DFT results

Si(001)-2×1 with all other surface sites capped by H, band of the symmetric Si-H stretch of SiH3 bonded to Ge (2 modes per cell) at the reacting site after the step Si2H6(g) → SiH3* + SiH3* (at the two atoms of one dimer (bare Ge and bare Ge)), cell area 2.4 nm²; rev-vdW-DF2 (remark: the product may have lower forms); harmonic wavenumber (intensity-weighted mean): 2129 cm-1
the gas-phase dissociative electron attachment e⁻ + FeBr(CO) → Fe(CO)⁻ + Br; B2GP-PLYP-D3(BJ)//ωB97X-D3(BJ) (remark: not checked against measurements); thermochemical threshold energy at 0 K: 3.65 eV